- gas-phase reaction GaCp → Ga + Cp: a collision-limit estimate on ωB97M(2)//PBE0-D3(BJ) (remark: not checked against measurements) log10 of an upper bound on the high-pressure rate constant in s⁻¹ (200 °C) -22.6, log10 of an upper bound on the high-pressure rate constant in s⁻¹ (300 °C) -15.6, log10 of an upper bound on the high-pressure rate constant in s⁻¹ (400 °C) -10.6
- pair of neutral Ge and Zr atoms in vacuum, lowest state identified, negative values mean the zirconium end is negative: scalar-relativistic r2SCAN dipole moment (1.3 Å apart) 2.12 D, dipole moment (1.4 Å apart) 2.48 D, dipole moment (1.5 Å apart) 2.70 D, dipole moment (1.6 Å apart) 2.89 D, dipole moment (1.8 Å apart) 2.32 D, dipole moment (2 Å apart) 3.18 D
- Ni(CH3N(CH3)CH2C(CH3)O) on the Al/Ni-terminated NiAl(110) surface: r2SCAN+rVV10//rev-vdW-DF2 (remark: the same calculation in rev-vdW-DF2 missed its lab check) formation energy (against Ni(s), CH4(g), H2O(g), NH3(g) and H2(g)) 5.13 eV
- gaseous Sb(OEt), name: ethoxoantimony: ωB97M-V//ωB97X-D3(BJ) (remark: the singlet is spin-contaminated, so the true gap is probably about twice this) electronic energy of the singlet relative to the triplet 0.22 eV
- zincblende gallium phosphide [F-43m], interstitial phosphorus, charge-state-specific ground-state geometry: DD-r2SCAN (remark: not checked against measurements) transition level above valence band (+1/0) 1.16 eV, pressure coefficient of the transition level's height above the valence band (+1/0) -9 meV/GPa, pressure coefficient of the transition level's depth below the conduction band (+1/0) -9 meV/GPa
- SiH2Br2 on the Si-terminated (111) surface of C54-phase TiSi2: detailed balance with unit sticking on optB88-vdW//rev-vdW-DF2 (remark: the same calculation in rev-vdW-DF2 missed its lab check on binding energies; some starts fell apart, so it may be short-lived) log10 of the desorption rate constant in s⁻¹ (200 °C) 10.9, log10 of the desorption rate constant in s⁻¹ (300 °C) 11.9, log10 of the desorption rate constant in s⁻¹ (400 °C) 12.5
- amorphous SiO2 surface with an OH density of 4.1 nm⁻², reaction O-H* + MoO2Br2 → O-MoO2Br* + HBr at a full inhibitor layer of (dimethylamino)trimethylsilane (bound by SiMe3(NMe2) + H* → SiC3H9* + C2H7N; 2.8 per nm²), surface cell area 1.45 nm², p = 10 Pa: transition-state theory on optB88-vdW//r2SCAN+rVV10 (remark: not checked against measurements; one patch of a glass that a learned potential made; the slab has a lower form; with estimated vibrations) Arrhenius activation energy of the reaction from the adsorbed state (400 °C) 1.29 eV, log10 of the rate constant of the reaction from the adsorbed state in s⁻¹ (400 °C) 2.3, log10 of the reverse rate constant in s⁻¹ (400 °C) 5.9, log10 of the rate constant of desorption of the gaseous product in s⁻¹ (400 °C) 13.1, log10 of the reaction probability per collision (400 °C) -11.4
- reaction Ti(N(CH3)2)2* → Ti(CH3NCH2)(N(CH3)2)* + H* on Al-terminated Al3Ti(110): harmonic transition-state theory on rev-vdW-DF2 (remark: this method missed its lab check on barriers; the barrier may be too low, as DFT didn't follow the whole path) log10 of the forward rate constant in s⁻¹ (200 °C) 9.0, log10 of the forward rate constant in s⁻¹ (300 °C) 9.5, log10 of the forward rate constant in s⁻¹ (400 °C) 10.0
- Pt adatom on free-standing graphene with a 21.8° tilt grain boundary of pentagon-heptagon pairs: RPBE on r2SCAN+rVV10 geometries (remark: the same calculation in r2SCAN+rVV10 missed its lab check) binding energy (at its deepest site, against the free atom, positive if bound) 1.68 eV, energy relative to the free atom (at the transition state for passing through) 2.99 eV, energy relative to an adatom on the pristine sheet (at its deepest site) -0.59 eV, energy relative to an adatom on the pristine sheet (at the transition state for passing through) 4.08 eV
- gas-phase reaction AlHF2 → AlHF + F: a collision-limit estimate on ωB97M-V//PBE0-D3(BJ) (remark: not checked against measurements) log10 of an upper bound on the high-pressure rate constant in s⁻¹ (200 °C) -55.5, log10 of an upper bound on the high-pressure rate constant in s⁻¹ (300 °C) -42.8, log10 of an upper bound on the high-pressure rate constant in s⁻¹ (400 °C) -33.9
- zinc oxide (ZnO) [P6_3mc], I1 stacking fault on (0001), εzz = −3% (z ∥ plane normal), enthalpy at the corresponding fixed σzz: LDA on r2SCAN geometries step in an electron's potential energy across the fault (going towards the cation face) -0.103 eV
- gaseous C2H5Br, name: bromoethane: PBE0-D3(BJ)//ωB97X-D3(BJ) vertical ionization energy 10.14 eV, adiabatic ionization energy 10.06 eV
- reaction Al(CH3CH(CH2)CH3)2(Cp)* → Al(CH3CH(CH2)CH3)2* + (Cp)* on Al-terminated γ-TiAl(110): harmonic transition-state theory on optB88-vdW//rev-vdW-DF2 (remark: the same calculation in rev-vdW-DF2 missed its lab check on barriers; no saddle was found on the path) log10 of the backward rate constant in s⁻¹ (300 °C, per site at unit coverages) 5.8, log10 of the reaction probability per collision from the gas (300 °C) 0.0
- wurtzite AlN alloyed with B at 4.17% of the cation sites, (0001) film, +1% biaxial strain, one Al46B2N48 SQS: DFT (LDA) (remark: not checked against measurements) static permittivity perpendicular to c (at fixed strain) 8.43, static permittivity along c (at fixed strain) 9.88
- gas-phase reaction WCl6 + HCOOH → W(HCOO)Cl5 + HCl: transition-state theory with Eckart tunneling on r2SCAN-D4//ωB97X-D3(BJ) (remark: the same calculation in ωB97M-V missed its lab check on rates; part of the path wasn't followed, so the barrier may be higher) log10 of the rate constant in cm³ molecule⁻¹ s⁻¹ (100 °C, high-pressure limit) -27.2, log10 of the rate constant in cm³ molecule⁻¹ s⁻¹ (200 °C, high-pressure limit) -24.4, log10 of the rate constant in cm³ molecule⁻¹ s⁻¹ (300 °C, high-pressure limit) -22.6, log10 of the rate constant in cm³ molecule⁻¹ s⁻¹ (400 °C, high-pressure limit) -21.3
- HfO2:Mg (3.12 cat%) in the monoclinic P21/c phase with compensating V_O on 1.56% of sites, in-plane lattice fixed to the polar phase's (111) plane at +2% biaxial strain, most stable orientation of this phase, one Hf31MgO63 special quasirandom structure: r2SCAN+rVV10 mean Born effective charge of Mg 2.28 e, mean Born effective charge of Hf 5.12 e, mean Born effective charge of O -2.56 e